DFT results

2D heterostructure BiClTe/SnS$_{2}$ | r2SCAN+rVV10 with HSE06 band edges (remark: this method failed a lab check: barrier for holes) | valence band offset ΔE$_{v}$ (positive if lower in BiClTe) -1.376 eV
film of P2$_{1}$/c Pt$_{5}$Se$_{4}$(001) on I-42d MgGeAs$_{2}$(110) | r2SCAN+rVV10 with HSE06 band edges (remark: this method failed a lab check: a barrier's change between two metals on one substrate) | Φ$_{Bn}$ 0.91 eV | Φ$_{Bp}$ 0.60 eV
2D heterostructure PtSeTe/WTeS | r2SCAN+rVV10 with HSE06 band edges | conduction band offset ΔE$_{c}$ (positive if lower in WTeS) 0.558 eV
film of P6$_{3}$/mmc Ti$_{2}$GaN(0001) on Pm-3m CsCl(110) | r2SCAN+rVV10 (remark: this method failed a lab check: work of separation) | work per unit area to separate the interface into two free surfaces 0.64 J/m2
phosphorene monolayer in contact with RhTe$_{2}$ | r2SCAN+rVV10 with HSE06 band edges (remark: this method failed a lab check: a barrier's change between two contacts, against spectra) | Φ$_{Bn}$ 1.086 eV | Φ$_{Bp}$ 0.431 eV
RhSi on AlGaN2(10-10) | r²SCAN | interface energy E$_{int}$ 1.73 J/m2
Fm-3m LaN(100) on P63mc BeO(10-10) | r2SCAN+rVV10 | work per unit area to separate the interface into two free surfaces 0.81 J/m2 | shortest interfacial contact distance 1.66 Å | interfacial dipole shift -1.27 eV
C2/c Nb2O5(111) on R-3m YOF(0001) | r2SCAN+rVV10 with HSE06 band edges | valence band offset ΔE$_{v}$ (positive if lower in YOF) -0.50 eV | conduction band offset ΔE$_{c}$ (positive if lower in YOF) -3.05 eV